Computed values

HSE06 predicts that tetragonal Mg2AgInSe4 in I-42m, no. 121 (under 2 GPa pressure) has a calculated electronic band gap of 2.30 eV.
HSE06 predicts that cubic K2NaIrH6 in Fm-3m, no. 225 (biaxial ε∥ = +1.6%, (110) plane) has a calculated electronic band gap of 3.81 eV.